Computed values

According to HSE06 on r2SCAN geometries, an O atom (bonded to 2 In and 1 Zn; 3.46 Å from the defect) at an O vacancy (charge +2; the missing O was bonded to 4 In; nearest metals In at 2.4 Å, In at 2.5 Å, In at 2.5 Å, In at 2.7 Å and Zn at 3.5 Å) in indium zinc oxide (amorphous, 2 In per 1 Zn) (remark: such values missed their lab check; a learned potential made the glass) has a quadrupole coupling C_Q of ¹⁷O of 5.52 MHz.

According to HSE06, the vacancy–vacancy complex (Vac_O–Vac_O) in alpha-alumina (net magnetization 1 μB (q = -1), 0 μB (q = -2)) (remark: such values missed their lab check) has a relaxation energy (charge -1, from the geometry of charge -2) of 1.14 eV, a Huang Rhys factor (charge -1, from the geometry of charge -2) of 23, an effective phonon energy (charge -1, along the -1/-2 configuration coordinate) of 39 meV, a relaxation energy (charge -2, from the geometry of charge -1) of 1.12 eV, a Huang Rhys factor (charge -2, from the geometry of charge -1) of 21 and an effective phonon energy (charge -2, along the -1/-2 configuration coordinate) of 42 meV.